Calculated properties

When osmium incorporated on the hafnium sublattice in m-hafnia (spin magnetic moments of 1 and 2 μB in charge states +3 and +2, respectively) is calculated with hybrid DFT (HSE06), the mass-weighted displacement ΔQ between the charge states (+3/+2) is 2.16 amu^½ Å and the largest displacement of an atom between the charge states (+3/+2) is 0.11 Å.
When a nitrogen-site vacancy adjacent to scandium incorporated on the gallium sublattice in GaN (gallium(III) nitride) (spin-polarized, total moment 0 μB at charge state +3 and 1 μB at charge state +2, not the lowest-energy structure but a metastable one at charge state +2) is calculated with hybrid DFT (HSE06) (remark: the pair isn't bound at some charges), the mass-weighted displacement ΔQ between the charge states (+3/+2) is 6.23 amu^½ Å and the largest displacement of an atom between the charge states (+3/+2) is 0.76 Å.
When Re on Zr's site in monoclinic ZrO2 [P21/c] (net spin 2 μB at charge -1 and 1 μB at charge -2, in a metastable form at charge -2) is calculated with DFT (r2SCAN) (remark: one charge is never the lowest (negative U); one charge would lose its carrier to a band), the mass-weighted displacement ΔQ between the charge states (-1/-2) is 5.08 amu^½ Å and the largest displacement of an atom between the charge states (-1/-2) is 0.35 Å.
We ran hybrid DFT (HSE06) on interstitial H near the interface of SiO2 on Si0.75Ge0.25(110) strained to Si (5.2 Å into the amorphous SiO2 from interface 2, bonded to 1 O at charge +1, bonded to 1 Si at charge -1) (remark: one site in one model; one charge is only metastable; its depth differs with its charge; this method missed its lab check; includes rebonding) and found that its mass-weighted displacement ΔQ between the charge states (+1/0) is 4.4 amu^½ Å.
When interstitial Fe in alpha-quartz SiO2 [P3221] (net spin 3 μB at charge +1 and 4 μB at charge 0, in a metastable form at charge 0) is calculated with hybrid DFT (HSE06), the mass-weighted displacement ΔQ between the charge states (+1/0) is 5.12 amu^½ Å and the largest displacement of an atom between the charge states (+1/0) is 0.54 Å.
When vacant O site near the junction of GeO2 with the (001) surface of Ge (4.9 Å deep in the a-GeO2 layer measured from interface 2, bonded to 2 Ge) is calculated with hybrid DFT (HSE06) (remark: one site in one model; one charge is only metastable; not converged with the cell's size; this method missed its lab check; includes rebonding), the mass-weighted displacement ΔQ between the charge states (+2/0) is 15.3 amu^½ Å.
When oxygen vacancy (V_O) close to the interface between amorphous Al2O3 and amorphous SiO2 (1.2 Å deep in the a-Al2O3 layer measured from interface 1, bonded to 3 Al) is calculated with hybrid DFT (HSE06) (remark: one site in one model; a nearby site is lower; a lower state of another sort isn't counted; includes a wider rearrangement of the stack; a lower structure may be missing; this method missed its lab check; includes rebonding), the mass-weighted displacement ΔQ between the charge states (+2/0) is 17.1 amu^½ Å.
When N on Al's site in wurtzite AlN [P63mc] (net spin 0 μB at charge 0 and 1 μB at charge -1, in a metastable form at charge 0) is calculated with DFT (r2SCAN), the mass-weighted displacement ΔQ between the charge states (0/-1) is 2.17 amu^½ Å and the largest displacement of an atom between the charge states (0/-1) is 0.40 Å.
When ruthenium incorporated on the gallium sublattice in GaP (gallium(III) phosphide) (spin magnetic moments of 2 and 3 μB in charge states -1 and -2, respectively) is calculated with hybrid DFT (HSE06) (remark: the spin is unsure), the mass-weighted displacement ΔQ between the charge states (-1/-2) is 1.98 amu^½ Å and the largest displacement of an atom between the charge states (-1/-2) is 0.12 Å.
We ran hybrid DFT (HSE06) on interstitial H in 4H-SiC [P63mc] (net spin 0 μB at charge +1 and 1 μB at charge 0) (remark: one charge is never the lowest (negative U)) and found that its mass-weighted displacement ΔQ between the charge states (+1/0) is 1.63 amu^½ Å and its largest displacement of an atom between the charge states (+1/0) is 1.13 Å.
When the rhodium interstitial in Si (silicon) (spin magnetic moments of 2 and 1 μB in charge states +1 and 0, respectively) is calculated with DD-r2SCAN, the mass-weighted displacement ΔQ between the charge states (+1/0) is 1.55 amu^½ Å and the largest displacement of an atom between the charge states (+1/0) is 0.12 Å.
When interstitial H near the interface of nitrided SiO2 on the polar faces of 4H-SiC (2.1 Å into the 4H-SiC from interface 2, the C face, (000-1), of 4H-SiC against nitrided SiO2, bonded to 1 C at charge +1, bonded to 1 C at charge -1) is calculated with hybrid DFT (HSE06) (remark: one site in one model; this method missed its lab check; includes rebonding), the mass-weighted displacement ΔQ between the charge states (+1/0) is 13.0 amu^½ Å.